Simulation summary

crystal  space group  case  method  remark  result
alpha-quartz SiO2  P3221  Mg on Si's site next to interstitial Na, in its lowest form at each charge  HSE06  the supercell may bias an open shell's anisotropy; depends on the cell's size; not checked against measurements  formation energy sensitivity to equibiaxial tensile strain in the (001) plane for the defect with charge 0, ∂E_form/∂ε -165 meV/%; rate of change of the formation energy with uniaxial-stress tensile strain along [100], q = 0, lowest value over orientations -134 meV/%; rate of change of the formation energy with uniaxial-stress tensile strain along [100], q = 0, highest value over orientations -37 meV/%
MgO (magnesia)  -  pair made of a substitutional Ti impurity at the Mg site and a substitutional Na impurity at the Mg site, most stable configuration of each charge state  r2SCAN  the supercell may bias an open shell's anisotropy; not checked against measurements  min. slope of formation energy vs. (001) biaxial tensile strain across orientational variants of the defect, charge 0 -104 meV/%; largest (most positive or least negative) strain derivative of the formation energy among defect orientations, (001) biaxial tension, q = 0 -67 meV/%; rate of change of the formation energy with uniaxial-stress tensile strain along [110], q = 0, lowest value over orientations -50 meV/%; rate of change of the formation energy with uniaxial-stress tensile strain along [110], q = 0, highest value over orientations -31 meV/%
monoclinic HfO2  P21/c  Lu on Hf's site next to Ta on Hf's site, in its lowest form at each charge  DD-r²SCAN  the supercell may bias an open shell's anisotropy; not checked against measurements  linear strain dependence of the formation energy under in-plane biaxial tension on (001), defect charge -1, Fermi level pinned at the valence band edge -83 meV/%; ∂E_form/∂ε for [100] uniaxial loading with free lateral relaxation, tensile strain positive, charge -1, Fermi energy at the VBM -70 meV/%
bixbyite yttrium(III) oxide  -  pair made of a substitutional Hf impurity at the Y site and a substitutional Ca impurity at the Y site, most stable configuration of each charge state  HSE06  the supercell may bias an open shell's anisotropy; not checked against measurements  minimum dE_f/dε over defect orientations for biaxial tensile strain in the (001) plane, q = +1, EF at the VBM 27 meV/%; largest (most positive) strain derivative of the formation energy among defect orientations, (001) biaxial tension, charge state +1, Fermi level at the valence band maximum 52 meV/%; minimum ∂E_form/∂ε over orientations, uniaxial tension along [110] with lateral relaxation, charge state +1, Fermi level at Ev -4 meV/%; strain coefficient of the formation energy (tension positive) for uniaxial loading along [110] with free lateral relaxation, most positive over orientations, charge +1, Fermi level at EV 46 meV/%
α-aluminium oxide  No. 167  substitutional Sc impurity at the Al site, most stable configuration of each charge state  HSE06  the supercell may bias an open shell's anisotropy; not checked against measurements  linear strain dependence of the formation energy under in-plane biaxial tension on (001), defect charge +1, Fermi level pinned at the valence band edge -188 meV/%; minimum ∂E_form/∂ε over orientations, uniaxial tension along [100] with lateral relaxation, charge state +1, Fermi level at Ev -71 meV/%; strain coefficient of the formation energy (tension positive) for uniaxial loading along [100] with free lateral relaxation, most positive over orientations, charge +1, Fermi level at EV -57 meV/%
HfSiO4  I41/amd  N on O's site next to Y on Hf's site, in its lowest form at each charge  HSE06  the supercell may bias an open shell's anisotropy; not checked against measurements  formation energy sensitivity to equibiaxial tensile strain in the (001) plane for the defect with charge 0, ∂E_form/∂ε -220 meV/%; rate of change of the formation energy with uniaxial-stress tensile strain along [100], q = 0, lowest value over orientations -140 meV/%; rate of change of the formation energy with uniaxial-stress tensile strain along [100], q = 0, highest value over orientations -69 meV/%
monoclinic zirconium oxide  -  pair made of a substitutional La impurity at the Zr site and a substitutional C impurity at the O site, most stable configuration of each charge state  DD-r²SCAN  the supercell may bias an open shell's anisotropy; not checked against measurements  formation energy sensitivity to equibiaxial tensile strain in the (001) plane for the defect with charge 0, ∂E_form/∂ε -232 meV/%; slope of defect formation energy vs. axial tensile strain, uniaxial stress in the [100] direction, q = 0 -69 meV/%
ordered Hf0.5Zr0.5O2  No. 7  pair made of a substitutional F impurity at the O site and a substitutional Al impurity at the Zr site, ordered alloy, lowest-energy configuration for each charge state  r2SCAN  the supercell may bias an open shell's anisotropy; not checked against measurements  linear strain dependence of the formation energy under in-plane biaxial tension on (001), defect charge -1, Fermi level pinned at the valence band edge 28 meV/%; ∂E_form/∂ε for [100] uniaxial loading with free lateral relaxation, tensile strain positive, charge -1, Fermi energy at the VBM 10 meV/%